Computed values

| crystal | symmetry | case | method | remark | result | measured |
|---|---|---|---|---|---|---|
| trigonal Zr2MgCN2 | P-3m1 | (01-13) surface plane | r2SCAN | - | work function 3.12 eV | - |
| Mn5GeB2 | I4/mcm | - | r2SCAN | - | volume 10.7 Å³ per atom | - |
| orthorhombic MoY2N4 | P2_12_12_1 | - | r2SCAN | - | volume 13.5 Å³ per atom | - |
| Ta2RhZn | P4mm | - | r2SCAN | - | volume 15.8 Å³ per atom | - |
| monoclinic Cd3Cu2O5 | C2/c | - | spin-polarised G₀W₀@HSE06 (with r²SCAN+U's spin-orbit coupling added) | - | splitting of the conduction edge between the spins by G0W0 from HSE06 with spin-orbit coupling 0.18 eV; band gap by G0W0 from HSE06 with spin-orbit coupling 1.46 eV; margin from the conduction edge up to the lowest empty d level by G0W0 from HSE06 with spin-orbit coupling 1.76 eV | - |
| cubic W5O12 | P2_13 | - | r²SCAN+U | - | shear modulus 25 GPa; Young's modulus 67 GPa | - |
| cubic AgCs | Pm-3m | (321) surface plane | r2SCAN | - | surface energy 0.09 J/m² | - |
| rhombohedral InZnAsTe | R3m | (01-15) surface plane | r²SCAN+rVV10 | may be polar | surface energy 0.75 J/m² | - |
| tetragonal Co5ScSi2 | P4/mmm | j: 0.35, double counting: fixed, bands: pbesol, kelvin: 600 | PBEsol+DMFT at 600 K with J = 0.35 eV and a fixed double counting, paramagnetic | - | paramagnet's gap by DMFT 0.0 eV; mass enhancement by DMFT 1.66; electronic heat capacity coefficient γ by DMFT, per formula unit 66.2 mJ/(mol K²); paramagnet's largest lasting local moment along one axis by DMFT 0.61 μB; largest instantaneous local moment along one axis by DMFT 1.41 μB | - |
| α-quartz silicon(IV) oxide | - | - | r²SCAN0 | - | net magnetic moment 0.00 μB per atom | - |
| triclinic MoBiSbSe5 | P-1 | - | r²SCAN+rVV10 | - | net magnetic moment 0.00 μB per atom | - |
| NbFe2Rh3 | P4/nmm | - | r2SCAN | - | calculated band gap 0.00 eV | - |
| trigonal V2Sc5MgLiN8 | P31m | spin-restricted | r2SCAN | - | volume 10.4 Å³ per atom | - |
| FeF3 | Fd-3m | - | r²SCAN+U | - | density 2.69 g/cm³; energy above competing phases 31 meV/atom | FeF3 (R-3c): density = 3.5 g/cm³ |
| tetragonal Bi4Ni3Th3 | P4/nmm | - | r2SCAN | - | net magnetic moment 0.00 μB per atom | - |
| orthorhombic WCrO4 | Cmmm | - | r²SCAN+U | - | calculated least direct gap 1.14 eV | - |